Task: estimate the DFT-PBE result for a germanium dopant on an aluminum site (site 1 of 2) in ScInAl2O6 [R3] (1 in 8) (remark: doubtful).
Answer: total magnetic moment per cell 0.394 μB and largest on-site spin moment 0.032 μB

Task: estimate the DFT-r2SCAN result for a phosphorus dopant on a carbon site (site 3 of 6) in HfSiC2 [P3m1] (16.7% P) (remark: doubtful).
Answer: total magnetic moment per cell 0.086 μB and largest on-site spin moment 0.038 μB

Task: estimate the DFT-r2SCAN result for a neutral germanium vacancy (site 6 of 15) in SnGe15 [P3m1] (48-atom cell) (remark: doubtful: the moment doesn't fit the electron count, so bands are partly filled on this k-mesh).
Answer: total magnetic moment per cell 0.587 μB and largest on-site spin moment 0.101 μB

Q: What does DFT-PBEsol give for neutral tantalum on the lithium site (site 2 of 2) in Li2TaNbO6 [R3] (40-atom cell)?
A: The total magnetic moment per cell is 2 μB and the largest on-site spin moment is 0.484 μB.

Q: What does rVV10 give for a selenium dopant on a bromine site in CdSbS2Br [C2/m] (25% Se)?
A: The total magnetic moment per cell is 0.999 μB and the largest on-site spin moment is 0.433 μB.

Q: What does DFT-r2SCAN give for a niobium dopant on a titanium site in baddeleyite-type TiO2 [P21/c] (25% Nb)?
A: The total magnetic moment per cell is 1 μB and the largest on-site spin moment is 0.293 μB.

Task: estimate the DFT-PBE result for a neutral silicon vacancy (site 1 of 2) in HfZrSi2O8 [I-4m2] (36-atom cell).
Answer: total magnetic moment per cell 4 μB and largest on-site spin moment 0.782 μB

Task: estimate the DFT-PBE result for a neutral Li vacancy in LiC [Immm] (32-atom cell).
Answer: total magnetic moment per cell 0.999 μB and largest on-site spin moment 0.079 μB

Task: estimate the PBE+D3(BJ) result for a neutral cesium vacancy in CsLaS2 [R-3m] (under +2% of biaxial strain in the (0001) plane (on the ordered crystal's own axes), 28-atom cell).
Answer: total magnetic moment per cell 0.921 μB and largest on-site spin moment 0.094 μB

Q: What does mBJ give for a neutral oxygen interstitial in ZnCr2O4 [I41/amd] (28-atom cell)?
A: The total magnetic moment per cell is 0.000 μB and the largest on-site spin moment is 2.735 μB.

Q: What does optB88-vdW give for a neutral bromine vacancy in VBrCl [Cm] (36-atom cell)?
A: The total magnetic moment per cell is 1 μB and the largest on-site spin moment is 2.880 μB.

Task: estimate the mBJ result for neutral boron on the phosphorus site in B6N5P [R3] (48-atom cell).
Answer: total magnetic moment per cell 2 μB and largest on-site spin moment 0.553 μB

Task: estimate the PBE+D3(BJ) result for a neutral gallium vacancy (next to 1 Ga and 3 Se) in InGa3Se3S [P3m1] (32-atom cell) (remark: doubtful).
Answer: total magnetic moment per cell 0.333 μB and largest on-site spin moment 0.059 μB

Task: estimate the mBJ result for neutral fluorine at an interstitial site in PbSi3O8 [C2] (24-atom cell).
Answer: total magnetic moment per cell 1 μB and largest on-site spin moment 0.683 μB

Q: What does mBJ give for a carbon dopant on a nitrogen site (4-fold site) in AlB2N3 [Imm2] (1 in 15)?
A: The total magnetic moment per cell is 1 μB and the largest on-site spin moment is 0.412 μB.

Task: estimate the PBE+D3(BJ) result for a boron dopant on a germanium site (site 1 of 3) in Ge3Si3N8 [Cc] (1 in 6) (remark: doubtful).
Answer: total magnetic moment per cell 0.496 μB and largest on-site spin moment 0.099 μB

Task: estimate the HSEsol result for a neutral arsenic vacancy in Ga2AlP2As [P3m1] (24-atom cell) (remark: doubtful).
Answer: total magnetic moment per cell 0.500 μB and largest on-site spin moment 0.040 μB

Task: estimate the rVV10 result for a germanium dopant on a bismuth site (site 3 of 4) in Bi4Se3Te3 [Cm] (1 in 12) (remark: doubtful: the moment doesn't fit the electron count, so bands are partly filled on this k-mesh).
Answer: total magnetic moment per cell 0.542 μB and largest on-site spin moment 0.048 μB

Task: estimate the WC result for a boron dopant on a carbon site (site 1 of 6) in SnSi5C6 [P3m1] (1 in 18) (remark: doubtful).
Answer: total magnetic moment per cell 0.203 μB and largest on-site spin moment 0.046 μB

Task: estimate the WC result for neutral copper at an interstitial site in HfZrTi2O8 [I-4] (24-atom cell) (remark: doubtful).
Answer: total magnetic moment per cell 0.331 μB and largest on-site spin moment 0.249 μB

Q: What does DFT-PBEsol give for a neutral zinc vacancy in InScZnO4 [R3m] (49-atom cell)?
A: The total magnetic moment per cell is 2 μB and the largest on-site spin moment is 0.262 μB.

Q: What does DFT-PBE give for a gallium dopant on a silicon site in GeSiN2O [Cm] (16.7% Ga) (remark: doubtful)?
A: The total magnetic moment per cell is 0.999 μB and the largest on-site spin moment is 0.161 μB.

Task: estimate the DFT-PBE result for an arsenic dopant on a sulfur site in wurtzite ZnS (1 in 18) (remark: doubtful: the moment doesn't fit the electron count, so bands are partly filled on this k-mesh).
Answer: total magnetic moment per cell 0.788 μB and largest on-site spin moment 0.142 μB

Q: What does r2SCAN+D3(BJ)-ATM give for a gallium dopant on a titanium site in cubic perovskite SrTiO3 (1 in 8) (remark: doubtful)?
A: The total magnetic moment per cell is 0.333 μB and the largest on-site spin moment is 0.030 μB.

Q: What does r2SCAN+D3(BJ)-ATM give for a scandium dopant on a molybdenum site (site 2 of 3) in WMo3S8 [P1] (1 in 12) (remark: doubtful)?
A: The total magnetic moment per cell is 0.444 μB and the largest on-site spin moment is 0.091 μB.

Q: What does PBE+D2 give for neutral molybdenum on the sulfur site in MoSSe [P-6m2] (24-atom cell)?
A: The total magnetic moment per cell is 2 μB and the largest on-site spin moment is 1.546 μB.

Task: estimate the DFT-PBEsol result for a bismuth dopant on a tin site (site 2 of 2) in MgZnSn2O6 [R3] (1 in 8).
Answer: total magnetic moment per cell 0.924 μB and largest on-site spin moment 0.144 μB

Task: estimate the r2SCAN+D3(BJ) result for a neutral gallium vacancy in Mg3GaAlO6 [R3m] (44-atom cell).
Answer: total magnetic moment per cell 3 μB and largest on-site spin moment 0.609 μB

Task: estimate the DFT-PBEsol result for a zinc dopant on an aluminum site in calcite-type AlBO3 (1 in 8) (remark: doubtful: the moment doesn't fit the electron count, so bands are partly filled on this k-mesh).
Answer: total magnetic moment per cell 0.875 μB and largest on-site spin moment 0.077 μB

Q: What does r2SCAN+rVV10 give for a mercury dopant on a sodium site (site 1 of 2) in Na2H6SeSO10 [P1] (1 in 4)?
A: The total magnetic moment per cell is 1 μB and the largest on-site spin moment is 0.262 μB.

Q: What does revPBE give for a neutral mercury vacancy in CeHgO3 [R32] (30-atom cell) (remark: doubtful: the moment doesn't fit the electron count, so bands are partly filled on this k-mesh)?
A: The total magnetic moment per cell is 1.33 μB and the largest on-site spin moment is 0.160 μB.

Task: estimate the DFT-PBEsol result for Ga substituting for Zn in perovskite KZnF3 [Pm-3m] (12.5% Ga) (remark: doubtful).
Answer: total magnetic moment per cell 0.407 μB and largest on-site spin moment 0.107 μB